Calculated properties

Calculations on wurtzite AlN with Hf on 6.25% of the cation sites and compensating vacancies on 2.08% of the cation sites ((0001) film at -3% biaxial strain, one quasi-random Al44Hf3N48 cell) with r²SCAN (remark: not checked against measurements) yield a piezoelectrically stiffened longitudinal sound velocity along the c axis of 10.27 km s⁻¹.
With LDA, we obtain for w-Al0.67Sc0.33N:La with La at 16.7% of cation sites (stress-free, one quasi-random Al24Sc16La8N48 cell) a piezoelectrically stiffened longitudinal sound velocity along the c axis of 7.17 km s⁻¹.
With HSE, we obtain for wurtzite Al0.67Sc0.33N with Ga on 16.7% of the cation sites (stress-free, one quasi-random Al24Sc16Ga8N48 cell) a piezoelectrically stiffened longitudinal sound velocity along the c axis of 8.30 km s⁻¹.
Calculations on w-GaN:La with La at 8.33% of cation sites ((0001) film at -2% biaxial strain, one quasi-random Ga44La4N48 cell) with GGA-PBEsol (remark: not checked against measurements) yield a piezoelectrically stiffened longitudinal sound velocity along the c axis of 7.39 km s⁻¹.
Calculations on wurtzite AlN with Zn on 8.33% of the cation sites and Hf on 8.33% of the cation sites ((0001) film at +2% biaxial strain, one quasi-random Al40Zn4Hf4N48 cell) with LDA (remark: not checked against measurements) yield a piezoelectrically stiffened longitudinal sound velocity along the c axis of 8.42 km s⁻¹.
With r2SCAN+rVV10, we obtain for wurtzite GaN with Lu on 16.7% of the cation sites ((0001) film at +1% biaxial strain, one quasi-random Ga40Lu8N48 cell) (remark: not checked against measurements) a piezoelectrically stiffened longitudinal sound velocity along the c axis of 6.58 km s⁻¹.
Calculations on w-AlN:Gd with Gd at 8.33% of cation sites ((0001) film at +2% biaxial strain, one quasi-random Al44Gd4N48 cell) with r²SCAN (remark: not checked against measurements) yield a piezoelectrically stiffened longitudinal sound velocity along the c axis of 9.30 km s⁻¹.
Calculations on w-BeO:Zn with Zn at 33.3% of cation sites (stress-free, one quasi-random Be32Zn16O48 cell) with r2SCAN+rVV10 (remark: not checked against measurements) yield a piezoelectrically stiffened longitudinal sound velocity along the c axis of 9.02 km s⁻¹.
Calculations on wurtzite Ga0.75Sc0.25N with Gd on 12.5% of the cation sites (stress-free, one quasi-random Ga30Sc12Gd6N48 cell) with HSE (remark: not checked against measurements) yield a piezoelectrically stiffened longitudinal sound velocity along the c axis of 6.46 km s⁻¹.
With GGA-PBEsol, we obtain for wurtzite Al0.67Sc0.33N with Y on 8.33% of the cation sites ((0001) film at -3% biaxial strain, one quasi-random Al28Sc16Y4N48 cell) (remark: not checked against measurements) a piezoelectrically stiffened longitudinal sound velocity along the c axis of 8.48 km s⁻¹.
With r2SCAN+rVV10, we obtain for w-AlN:Lu with Lu at 16.7% of cation sites (stress-free, one quasi-random Al40Lu8N48 cell) a piezoelectrically stiffened longitudinal sound velocity along the c axis of 8.21 km s⁻¹.
With r²SCAN, we obtain for Zn-Ti co-doped wurtzite AlN with 8.33% Zn and 8.33% Ti on the cation sites ((0001) film at -1% biaxial strain, one quasi-random Al40Zn4Ti4N48 cell) (remark: not checked against measurements) a piezoelectrically stiffened longitudinal sound velocity along the c axis of 10.25 km s⁻¹.